First-principles data

Q: What does DFT (r2SCAN) give for a Zn atom (bonded to 4 O; 3.87 Å from the defect) at an O vacancy holding one H (charge -1; as H on metal; the missing O was bonded to 2 In and 1 Zn; nearest metals In at 2.0 Å, Zn at 2.3 Å, In at 2.5 Å, Ga at 2.8 Å and Ga at 3.4 Å) in a-InGaZnO (In:Ga:Zn = 3:2:1) (remark: such values missed their lab check; a learned potential made the glass; it may ionize in a larger cell; metals trap two of the electrons, and in HSE06 such forms are almost never as stable as charge +1)?
A: The ⁶⁷Zn quadrupolar coupling constant C_Q is 24.1 MHz and the asymmetry parameter η of the electric field gradient tensor is 0.33.

Q: What does DFT (r2SCAN) give for a Zn atom (bonded to 4 O; 3.97 Å from the defect) at interstitial H (charge -1; as H on metal; nearest metals Zn at 1.6 Å, Zn at 1.8 Å, Zn at 1.8 Å, Zn at 2.5 Å and Zn at 3.3 Å) in amorphous ternary oxide containing indium and zinc in a mole ratio of 1 to 3 (remark: such values missed their lab check; a learned potential made the glass; usually not the lowest form at this charge)?
A: The ⁶⁷Zn quadrupolar coupling constant C_Q is 19.6 MHz and the asymmetry parameter η of the electric field gradient tensor is 0.81.

Task: estimate the DFT (r2SCAN) result for a Zn atom (bonded to 5 O; 3.85 Å from the defect) at an O vacancy holding one H (charge +1; as H on metal; the missing O was bonded to 1 In and 2 Ga; nearest metals Ga at 1.8 Å, In at 2.1 Å, Ga at 2.8 Å, Ga at 3.2 Å and Ga at 3.2 Å) in amorphous In-Ga-Zn oxide (In:Ga:Zn = 1:3:2) (remark: such values missed their lab check; a learned potential made the glass).
Answer: ⁶⁷Zn quadrupolar coupling constant C_Q 15.7 MHz and asymmetry parameter η of the electric field gradient tensor 0.73

Q: What does r2SCAN with semicore states give for a Zn atom (bonded to 4 O at 1.98 to 2.10 Å) in amorphous InGaZnO4 of low density (4.75 g/cm³) (defect-free, quenched sample 7) (remark: such values missed their lab check; a learned potential made the glass)?
A: The ⁶⁷Zn quadrupolar coupling constant C_Q is 13.7 MHz.

Task: estimate the HSE06 on r2SCAN geometries result for a Zn atom (bonded to 4 O; to 5 O without the defect; 2.71 Å from the defect) at interstitial H (charge -1; as a hydroxyl; nearest metals Ga at 2.4 Å, In at 2.4 Å, Zn at 2.5 Å, Zn at 2.7 Å and In at 3.1 Å) in a-InGaZnO (In:Ga:Zn = 2:2:1) (remark: such values missed their lab check; a learned potential made the glass; metals trap two of the electrons, and in HSE06 such forms are almost never as stable as charge +1; includes a lasting rearrangement of the glass).
Answer: ⁶⁷Zn quadrupolar coupling constant C_Q 17.4 MHz

Task: estimate the LAK on r2SCAN geometries result for a Zn atom (bonded to 4 O; to 5 O without the defect; 1.99 Å from the defect) at an O vacancy (charge 0; the missing O was bonded to 1 In and 3 Zn; nearest metals In at 1.7 Å, Zn at 2.0 Å, Zn at 2.3 Å, Zn at 2.5 Å and Zn at 3.4 Å) in a-InGaZnO (In:Ga:Zn = 3:1:2) (remark: such values missed their lab check; a learned potential made the glass; it may ionize in a larger cell).
Answer: ⁶⁷Zn quadrupolar coupling constant C_Q 12.7 MHz

Task: estimate the LAK on r2SCAN geometries result for a Zn atom (bonded to 4 O; 3.21 Å from the defect) at interstitial H (charge -1; as H on metal; nearest metals In at 1.8 Å, In at 2.0 Å, In at 3.0 Å, Ga at 3.0 Å and Zn at 3.2 Å) in a-InGaZnO (In:Ga:Zn = 2:1:2) (remark: such values missed their lab check; a learned potential made the glass; usually not the lowest form at this charge).
Answer: ⁶⁷Zn quadrupolar coupling constant C_Q -17.9 MHz

Q: What does LAK on r2SCAN geometries give for a Zn atom (with a share of the trapped electrons; neighbours O at 1.88, 1.92, 1.98 and 2.06 Å; nearest metal In at 2.99 Å; 2.23 Å from the defect) at an O vacancy (charge 0; the missing O was bonded to 3 In and 1 Zn; nearest metals In at 1.7 Å, In at 1.9 Å, Zn at 2.2 Å, In at 2.7 Å and In at 3.5 Å) in a-InGaZnO (In:Ga:Zn = 5:1:3) (remark: such values missed their lab check; a learned potential made the glass)?
A: The ⁶⁷Zn quadrupolar coupling constant C_Q is 30.0 MHz and the asymmetry parameter η of the electric field gradient tensor is 0.67.